Computed values

According to PBEsol+DMFT, Sr₂CuFeO₃S(1 0 0) (P4/nmm) (7.7 Å film) has a largest lasting magnetic moment of any d shell in the paramagnetic regime of 4.699 μB and a largest unscreened (instantaneous) d-shell local moment of 4.727 μB. At the PBEsol+DMFT level, the Ti-Mo-Co compound TiMoCo₆ (Pmm2) shows a largest lasting magnetic moment of any d shell in the paramagnetic regime of 0.506 μB, a largest unscreened (instantaneous) d-shell local moment of 1.784 μB and a quasi-particle mass in units of the bare band mass of 1.745. At the PBEsol+DMFT level, Ti substituting for Cu (site 2 of 2) in Cu2ZnGeTe4 (I-4) (1 in 8) shows a largest lasting magnetic moment of any d shell in the paramagnetic regime of 1.536 μB and a largest unscreened (instantaneous) d-shell local moment of 2.086 μB. According to PBEsol+DMFT, Hf2ZrFe9 (R-3m) has a largest lasting magnetic moment of any d shell in the paramagnetic regime of 1.068 μB and a largest unscreened (instantaneous) d-shell local moment of 2.036 μB. According to PBEsol+DMFT, a substitutional Ga impurity at the Cu site (Ga_Cu) in Mn-Pt-Cu compound MnPtCu₂ (I4/mmm) (10% Ga) has a largest lasting magnetic moment of any d shell in the paramagnetic regime of 3.750 μB and a largest unscreened (instantaneous) d-shell local moment of 3.868 μB. At the PBEsol+DMFT level, the Rh-Al-Ga compound Rh₂AlGa (P2₁) shows a largest lasting magnetic moment of any d shell in the paramagnetic regime of 0.052 μB, a largest unscreened (instantaneous) d-shell local moment of 1.155 μB and a quasi-particle mass in units of the bare band mass of 1.093. According to PBEsol+DMFT, a substitutional In impurity at the Ti site (In_Ti) (3-fold site) in Ti₂Mo₂S₇Te (P3m1) (1 in 8) has a largest lasting magnetic moment of any d shell in the paramagnetic regime of 0.243 μB and a largest unscreened (instantaneous) d-shell local moment of 1.743 μB. According to PBEsol+DMFT, iron chromium selenide (FeCr₂Se₄) (C2/m) has a largest lasting magnetic moment of any d shell in the paramagnetic regime of 3.237 μB and a largest unscreened (instantaneous) d-shell local moment of 3.465 μB. According to PBEsol+DMFT, a neutral Sb vacancy (V_Sb) in CrSbSe (P2₁3) (24-atom cell) has a largest lasting magnetic moment of any d shell in the paramagnetic regime of 3.968 μB and a largest unscreened (instantaneous) d-shell local moment of 4.101 μB. At the PBEsol+DMFT level, Cu₄MnHgGe₂Te₈ (Amm2) shows a largest lasting magnetic moment of any d shell in the paramagnetic regime of 4.307 μB and a largest unscreened (instantaneous) d-shell local moment of 4.358 μB. At the PBEsol+DMFT level, a substitutional Na impurity at the Ti site (Na_Ti) in MAX-phase Ti₂AlN (1 in 16) shows a largest lasting magnetic moment of any d shell in the paramagnetic regime of 0.116 μB and a largest unscreened (instantaneous) d-shell local moment of 1.557 μB. According to PBEsol+DMFT, tantalum niobium oxide (Ta₂NbO₆) (P4₂/mnm) has a largest lasting magnetic moment of any d shell in the paramagnetic regime of 0.392 μB and a largest unscreened (instantaneous) d-shell local moment of 1.452 μB. According to PBEsol+DMFT, the (1 1 0) surface plane of zirconium titanium chromium nitride (Zr₂Ti₂CrN₅) (I4/mmm) (4.4 Å film) has a largest lasting magnetic moment of any d shell in the paramagnetic regime of 3.851 μB and a largest unscreened (instantaneous) d-shell local moment of 3.993 μB. According to PBEsol+DMFT, RbCrVCl6 (P312) has a largest lasting magnetic moment of any d shell in the paramagnetic regime of 3.005 μB and a largest unscreened (instantaneous) d-shell local moment of 3.125 μB. At the PBEsol+DMFT level, neutral antisite vanadium on the W sublattice (site 1 of 2) in tungsten molybdenum vanadium telluride (W₂MoVTe₈) (P3m1) (36-atom cell) shows a largest lasting magnetic moment of any d shell in the paramagnetic regime of 0.786 μB and a largest unscreened (instantaneous) d-shell local moment of 2.021 μB. At the PBEsol+DMFT level, Mn(1 1 1) (Pm3̄n) (4.1 Å film) shows a largest lasting magnetic moment of any d shell in the paramagnetic regime of 3.569 μB and a largest unscreened (instantaneous) d-shell local moment of 3.719 μB. At the PBEsol+DMFT level, the (101̄0) surface plane of W-Co compound WCo₅ (P6̄2m) (11.3 Å film) shows a largest lasting magnetic moment of any d shell in the paramagnetic regime of 0.908 μB, a largest unscreened (instantaneous) d-shell local moment of 1.621 μB and a quasi-particle mass in units of the bare band mass of 2.055. At the PBEsol+DMFT level, the Pt-Co-Ni-Al compound Pt₂Co₄NiAl₇ (Pm) shows a largest lasting magnetic moment of any d shell in the paramagnetic regime of 0.377 μB, a largest unscreened (instantaneous) d-shell local moment of 1.349 μB and a quasi-particle mass in units of the bare band mass of 1.607. At the PBEsol+DMFT level, Ba2Cu2Cr2Te5S (Pm) shows a largest lasting magnetic moment of any d shell in the paramagnetic regime of 3.416 μB and a largest unscreened (instantaneous) d-shell local moment of 3.609 μB. At the PBEsol+DMFT level, the Ta-Mn-Ni-Rh compound TaMnNiRh₅ (Pmmm) shows a largest lasting magnetic moment of any d shell in the paramagnetic regime of 3.734 μB and a largest unscreened (instantaneous) d-shell local moment of 3.880 μB. According to PBEsol+DMFT, a substitutional Zn impurity at the Fe site (Zn_Fe) (next to 8 Fe) in D03 Fe₃Al (1 in 24) has a largest lasting magnetic moment of any d shell in the paramagnetic regime of 2.330 μB and a largest unscreened (instantaneous) d-shell local moment of 2.620 μB. According to PBEsol+DMFT, a substitutional Mn impurity at the Cu site (Mn_Cu) in stannite Cu₂HgSnTe₄ (1 in 8) has a largest lasting magnetic moment of any d shell in the paramagnetic regime of 4.786 μB and a largest unscreened (instantaneous) d-shell local moment of 4.810 μB. According to PBEsol+DMFT, the Pd-Fe-Pt compound PdFe₅Pt (Cm) has a largest lasting magnetic moment of any d shell in the paramagnetic regime of 2.385 μB and a largest unscreened (instantaneous) d-shell local moment of 2.673 μB. At the PBEsol+DMFT level, a neutral Zn vacancy (V_Zn) in Fe-Zn-Al compound FeZn₂Al₆ (P6̄2m) (27-atom cell) shows a largest lasting magnetic moment of any d shell in the paramagnetic regime of 0.248 μB and a largest unscreened (instantaneous) d-shell local moment of 1.629 μB. At the PBEsol+DMFT level, the Fe-Pt-Ni compound FePtNi₄ (P2/m) shows a largest lasting magnetic moment of any d shell in the paramagnetic regime of 2.627 μB and a largest unscreened (instantaneous) d-shell local moment of 2.829 μB. At the PBEsol+DMFT level, the Fe-Ga compound Fe₅Ga₃ (Cmmm) shows a largest lasting magnetic moment of any d shell in the paramagnetic regime of 1.889 μB and a largest unscreened (instantaneous) d-shell local moment of 2.388 μB. At the PBEsol+DMFT level, a substitutional Cr impurity at the Zn site (Cr_Zn) in Zn₂SiO₄ (I4̄2d) (1 in 12) shows a largest lasting magnetic moment of any d shell in the paramagnetic regime of 3.884 μB and a largest unscreened (instantaneous) d-shell local moment of 3.925 μB. According to PBEsol+DMFT, the (0001) surface plane of molybdenum germanide (MoGe₂) (P6₂22) (6.7 Å film) has a largest lasting magnetic moment of any d shell in the paramagnetic regime of 0.235 μB, a largest unscreened (instantaneous) d-shell local moment of 1.799 μB and a quasi-particle mass in units of the bare band mass of 1.125. According to PBEsol+DMFT, a substitutional Sn impurity at the Ga site (Sn_Ga) in Fe-Ga-Al compound Fe₅Ga₂Al (I4/mmm) (25% Sn) has a largest lasting magnetic moment of any d shell in the paramagnetic regime of 2.208 μB and a largest unscreened (instantaneous) d-shell local moment of 2.526 μB. According to PBEsol+DMFT, the (1 1 0) surface plane of Mn-Co-Ga compound MnCo₂Ga₈ (Cmmm) (12.8 Å film) has a largest lasting magnetic moment of any d shell in the paramagnetic regime of 1.410 μB, a largest unscreened (instantaneous) d-shell local moment of 2.315 μB and a quasi-particle mass in units of the bare band mass of 1.928. At the PBEsol+DMFT level, a (100)-oriented film of Ta-Co compound Ta₄Co₅ (about 12 Å thick ({110} on the underlying cubic axes)) shows a largest lasting magnetic moment of any d shell in the paramagnetic regime of 0.325 μB, a largest unscreened (instantaneous) d-shell local moment of 1.513 μB and a quasi-particle mass in units of the bare band mass of 1.383. According to PBEsol+DMFT, hafnium tantalum vanadium carbide (HfTaVC₂) (R3m) has a largest lasting magnetic moment of any d shell in the paramagnetic regime of 0.054 μB, a largest unscreened (instantaneous) d-shell local moment of 1.745 μB and a quasi-particle mass in units of the bare band mass of 1.029.